At the r²SCAN level, a P interstitial defect (P<sub>i</sub>) in titanium disilicide (TiSi<sub>2</sub>) (space group Fddd, orthorhombic) (kick-out configuration with P on the Si site, in equilibrium with 1 bar PH<sub>3</sub> and 1 bar H<sub>2</sub>, provided no compound precipitates) (remark: not checked against measurements; the lowest interstitial has a host atom off its site, which may take a high barrier to reach; in the undisturbed crystal it would dissolve less, bind to vacancies more strongly and perhaps move faster) shows a log10 of the phosphorus solubility (atoms per host atom) at 100 °C of -24.9, a log10 of the phosphorus solubility (atoms per host atom) at 400 °C of -13.1 and a log10 of the phosphorus solubility (atoms per host atom) at 800 °C of -7.5.
According to PBEsol on rescaled r2SCAN geometries, P bound to a monovacancy in palladium (Pd) (space group Fm-3m, cubic) (vacancies in thermal equilibrium, P2 partial pressure of 1 bar, neglecting compound formation) (remark: not checked against measurements; run without spin, though r2SCAN would give the crystal moments; beyond the dilute limit, so only a formal value) has a log10 of the phosphorus solubility (atoms per host atom) at 100 °C of 27.6, a log10 of the phosphorus solubility (atoms per host atom) at 400 °C of 13.9 and a log10 of the phosphorus solubility (atoms per host atom) at 800 °C of 7.6.
According to r²SCAN, interstitial P in PtAl2 (space group Fm-3m) (P takes a site of Pt and pushes that atom out, under 1 bar of P2, if no compound forms) (remark: not checked against measurements; the lowest interstitial has a host atom off its site, which may take a high barrier to reach; in the undisturbed crystal it would dissolve less, bind to vacancies much more strongly and perhaps move faster; beyond the dilute limit, so only a formal value) has a log10 of the phosphorus solubility (atoms per host atom) at 100 °C of 7.9, a log10 of the phosphorus solubility (atoms per host atom) at 400 °C of 2.6 and a log10 of the phosphorus solubility (atoms per host atom) at 800 °C of 0.2.
At the RPBE on rescaled r2SCAN geometries level, a P interstitial defect (P<sub>i</sub>) in aluminum (Al) (space group Fm-3m, cubic) (in equilibrium with P2 at 1 bar, compound phases excluded) (remark: not checked against measurements) shows a log10 of the phosphorus solubility (atoms per host atom) at 100 °C of -25.7, a log10 of the phosphorus solubility (atoms per host atom) at 400 °C of -15.9 and a log10 of the phosphorus solubility (atoms per host atom) at 800 °C of -11.3.